Calculated properties

Crystal & Symmetry & Functional & Result \\
\hline
Na$_{2}$Cu$_{2}$(P$_{2}$O$_{7}$)F$_{2}$ & C2/c & r2SCAN & electron density-of-states effective mass 21 m_0; conduction band effective density of states N$_{c}$ at 300 K 2.5e+21 cm^-3; spacing of the two lowest conduction bands in the spin channel of the CBM 0.00 eV; valence-band hole effective mass 7.5 m_0; effective hole mass for density of states calculations 8.8 m_0; effective density of states for holes at T = 300 K 6.6e+20 cm^-3 \\
lithium cerium sulfide Li$_{3}$CeS$_{3}$ & R$\bar{3}$ & r2SCAN & electron density-of-states effective mass 23 m_0; conduction band effective density of states N$_{c}$ at 300 K 2.7e+21 cm^-3; spacing of the two lowest conduction bands in the spin channel of the CBM 0.00 eV; absolute energy difference between the majority- and minority-spin conduction band edges 0.52 eV; valence-band hole effective mass 42 m_0; effective hole mass for density of states calculations 13 m_0 \\
yttrium silver tin selenide YAgSnSe$_{3}$ & Cmcm & r2SCAN & electron density-of-states effective mass 1.1 m_0; conduction band effective density of states N$_{c}$ at 300 K 2.9e+19 cm^-3; gap to the next-higher conduction band 0.52 eV; valence-band hole effective mass 0.96 m_0; effective hole mass for density of states calculations 1.3 m_0; effective density of states for holes at T = 300 K 3.9e+19 cm^-3 \\
C$_{24}$H$_{20}$O$_{10}$S$_{2}$ & P$\bar{1}$ & r2SCAN+rVV10 & electron density-of-states effective mass 8.0 m_0; conduction band effective density of states N$_{c}$ at 300 K 5.7e+20 cm^-3; gap to the next-higher conduction band 0.02 eV; valence-band hole effective mass 36 m_0; effective hole mass for density of states calculations 15 m_0; effective density of states for holes at T = 300 K 1.4e+21 cm^-3 \\
NaLiPaTe3 & Cmcm & r2SCAN+rVV10 & electron density-of-states effective mass 9.0 m_0; conduction band effective density of states N$_{c}$ at 300 K 6.8e+20 cm^-3; spacing of the two lowest conduction bands in the spin channel of the CBM 0.00 eV; effective hole mass for density of states calculations 27 m_0; effective density of states for holes at T = 300 K 3.6e+21 cm^-3; energy separation to the next valence band of the same spin 0.00 eV \\
GdBN2 & R-3c & r2SCAN & electron density-of-states effective mass 0.81 m_0; conduction band effective density of states N$_{c}$ at 300 K 1.8e+19 cm^-3; spacing of the two lowest conduction bands in the spin channel of the CBM 0.08 eV; valence-band hole effective mass 1.8 m_0; effective hole mass for density of states calculations 3.6 m_0; effective density of states for holes at T = 300 K 1.7e+20 cm^-3 \\
RbAg2FeF8 & P-1 & r2SCAN+U & electron density-of-states effective mass 7.0 m_0; conduction band effective density of states N$_{c}$ at 300 K 4.6e+20 cm^-3; spacing of the two lowest conduction bands in the spin channel of the CBM 0.14 eV; valence-band hole effective mass 3.6 m_0; effective hole mass for density of states calculations 5.5 m_0; effective density of states for holes at T = 300 K 3.3e+20 cm^-3 \\
rubidium thallium mercury chloride RbTlHgCl$_{6}$ & P312 & r2SCAN+rVV10 & electron density-of-states effective mass 0.88 m_0; conduction band effective density of states N$_{c}$ at 300 K 2.1e+19 cm^-3; gap to the next-higher conduction band 1.13 eV; valence-band hole effective mass 10 m_0; effective hole mass for density of states calculations 14 m_0; effective density of states for holes at T = 300 K 1.3e+21 cm^-3 \\
strontium lead sulfide Sr$_{3}$PbS$_{4}$ & Pmmm & r2SCAN+rVV10 & electron density-of-states effective mass 1.6 m_0; conduction band effective density of states N$_{c}$ at 300 K 4.9e+19 cm^-3; gap to the next-higher conduction band 0.02 eV; valence-band hole effective mass 0.47 m_0; effective hole mass for density of states calculations 0.58 m_0; effective density of states for holes at T = 300 K 1.1e+19 cm^-3 \\
Sm-Au-Bi compound Sm$_{3}$Au$_{3}$Bi$_{4}$ & I$\bar{4}$3d & r2SCAN+rVV10 & electron density-of-states effective mass 0.61 m_0; conduction band effective density of states N$_{c}$ at 300 K 1.2e+19 cm^-3; gap to the next-higher conduction band 0.00 eV; valence-band hole effective mass 1.2 m_0; effective hole mass for density of states calculations 7.0 m_0; effective density of states for holes at T = 300 K 4.7e+20 cm^-3 \\
Na2PbNiCl6 & R3 & r2SCAN+U+rVV10 & electron density-of-states effective mass 18 m_0; conduction band effective density of states N$_{c}$ at 300 K 2e+21 cm^-3; spacing of the two lowest conduction bands in the spin channel of the CBM 0.02 eV; valence-band hole effective mass 2.4 m_0; effective hole mass for density of states calculations 2.1 m_0; effective density of states for holes at T = 300 K 7.9e+19 cm^-3 \\
triclinic cobalt(II) metavanadate & - & r2SCAN+U & electron density-of-states effective mass 4.2 m_0; conduction band effective density of states N$_{c}$ at 300 K 2.2e+20 cm^-3; spacing of the two lowest conduction bands in the spin channel of the CBM 0.01 eV; absolute energy difference between the majority- and minority-spin conduction band edges 0.08 eV; valence-band hole effective mass 5.4 m_0; effective hole mass for density of states calculations 4.4 m_0 \\
silver magnesium fluoride Ag$_{3}$Mg$_{2}$F$_{7}$ & I4/mmm & r2SCAN & electron density-of-states effective mass 0.50 m_0; conduction band effective density of states N$_{c}$ at 300 K 8.8e+18 cm^-3; gap to the next-higher conduction band 1.81 eV; valence-band hole effective mass 8.2 m_0; effective hole mass for density of states calculations 27 m_0; effective density of states for holes at T = 300 K 3.5e+21 cm^-3 \\
C$_{2}$H$_{15}$MgNO$_{11}$S & P$\bar{1}$ & r2SCAN+rVV10 & electron density-of-states effective mass 8.4 m_0; conduction band effective density of states N$_{c}$ at 300 K 6.1e+20 cm^-3; gap to the next-higher conduction band 0.00 eV; effective hole mass for density of states calculations 18 m_0; effective density of states for holes at T = 300 K 1.9e+21 cm^-3; ΔE(VB1–VB2) 0.04 eV \\
Li$_{2}$MgN$_{2}$H$_{2}$ & Pbcn & r2SCAN & electron density-of-states effective mass 0.41 m_0; conduction band effective density of states N$_{c}$ at 300 K 6.5e+18 cm^-3; gap to the next-higher conduction band 1.03 eV; valence-band hole effective mass 1.3 m_0; effective hole mass for density of states calculations 1.4 m_0; effective density of states for holes at T = 300 K 4.4e+19 cm^-3 \\
copper molybdenum oxide Cu$_{2}$MoO$_{5}$ & C2/m & r2SCAN & electron density-of-states effective mass 7.5 m_0; conduction band effective density of states N$_{c}$ at 300 K 5.1e+20 cm^-3; spacing of the two lowest conduction bands in the spin channel of the CBM 0.01 eV; valence-band hole effective mass 5.0 m_0; effective hole mass for density of states calculations 5.3 m_0; effective density of states for holes at T = 300 K 3e+20 cm^-3 \\